Crystal & Space group & Method & Remark & Result \\
\hline
NbCu$_2$ & I4/mmm & TPSS & doubtful: it includes the strain energy of another functional's geometry & ΔH$_f$ 0.09 eV/atom \\
Sc2SnN & R-3m & r²SCAN & - & D(E) averaged from about 0.2 eV below to about 0.2 eV above E$_F$ 0.284 states/eV per atom; Fermi velocity averaged over the Fermi surface 5.836 10⁵ m/s; Drude ħω_p (rms average over x, y and z) 3.988 eV; mean ρ$_0$ × λ over crystal directions 19.55 10⁻¹⁶ Ω m²; bulk resistivity × MFP, basal plane 14.53 10⁻¹⁶ Ω m² \\